Simulation summary

Task: estimate the ωB97X-D3(BJ) result for the gas-phase silylation Nb(CH3O)5 + Si2H6 → Nb(CH3O)4(SiH3) + SiH3OCH3.
Answer: Nb-Si distance (new bond in the first product) 2.61 Å, Nb-Si Mayer bond order (new bond in the first product) 0.94, Hirshfeld charge on the Nb in the first product 0.85 e, Si-O distance (new bond in the second product) 1.65 Å, Si-O Mayer bond order (new bond in the second product) 1.13 and Hirshfeld charge on the Si in the second product 0.38 e

Q: What does ωB97X-D3(BJ) give for the reaction NbF5(g) + SiH4(g) → Nb(SiH3)F4(g) + HF(g)?
A: The Nb-Si distance (new bond in the first product) is 2.61 Å, the Nb-Si Mayer bond order (new bond in the first product) is 0.98, the Hirshfeld charge on the Nb in the first product is 0.95 e, the H-F distance (new bond in the second product) is 0.93 Å and the H-F Mayer bond order (new bond in the second product) is 0.97.